Crystal	Space group	Case	Method	Remark	ΔE_sub [eV]
SiSn	Pm	As substituting for Sn (site 3 of 6), 1 in 12	MACE-MPA-0 (machine-learned potential)	-	-0.4
FeSi2	P4/mmm	Ir substituting for Si, 1 in 16	optB86b-vdW	doubtful: it includes the strain energy of another functional's geometry	0.6
Ga3AlN2P2	Amm2	Hg substituting for Al, 1 in 4	LDA	doubtful: it includes the strain energy of another functional's geometry	2.8
ZrTe3	P21/m	P substituting for Te (site 3 of 3), 1 in 24	r2SCAN	doubtful: it includes the strain energy of another functional's geometry	1.5
TiVMo2N4	P-6m2	S substituting for N (next to 3 Mo and 3 V), 1 in 16	r2SCAN+SOC	-	1.7
Ga2NP	Cm, No. 8	point defect Cd(Ga) (site 1 of 6), 1 out of 12	LDA	doubtful: it includes the strain energy of another functional's geometry	1.5
LiAgAl2S4	I-4, No. 82	point defect Sb(S), 1 out of 16	PBEsol	doubtful	3.2
TiTaMoRh	F-43m, No. 216	point defect Mn(Mo), 1 out of 8	PET-OMat-S (machine-learned potential)	-	0.1
Ti3AlC	C2/m	Sb substituting for Ti, 1 in 21	vdW-DF-cx	doubtful: it includes the strain energy of another functional's geometry	4.1
Ta3Ru4Al	P4/mmm	Zn substituting for Al, 1 in 4	PBEsol	-	1.1
MgSc2Zr	P4/mmm, No. 123	point defect Hf(Zr), 1 out of 8	HSE06	-	0.1
Y2PtNiC	P4/mmm, No. 123	point defect Au(Ni), 1 out of 6	r2SCAN	-	0.9
Sc4C3	I-43d, No. 220	point defect Fe(Sc), 1 out of 16	r2SCAN	-	2.5
Sc2ZnAl3	R-3m, No. 166	point defect Hf(Sc), 1 out of 8	LDA	doubtful: it includes the strain energy of another functional's geometry	0.2
Y2FePt3Si4	C222	In substituting for Si (site 1 of 3), 1 in 12	r2SCAN+SOC	doubtful: it includes the strain energy of another functional's geometry	1.1
Co2Sn13	P-1, No. 2	point defect Pb(Sn) (site 1 of 7), 1 out of 26	r2SCAN+SOC	doubtful: it includes the strain energy of another functional's geometry	0.2